Simulation summary

Compound; Symmetry; Functional; Energy offset between the first and second valence bands [eV]
La5Y3O12; I2_12_12_1, orthorhombic; r²SCAN; 0.05